Calculated properties

formula, case, functional, remark, "distance from the Hf atom to its nearest neighbour, P (charge +1) [Å]", displacement of the Hf atom from the lattice site (charge +1) [Å]
cubic BP, Hf(B), HSE06, this charge state isn't settled, 2.28, 0.90